Ga5Au3La2 (P4mm) was studied in DFT (r2SCAN), where its ΔEf equals -0.72 eV atom⁻¹.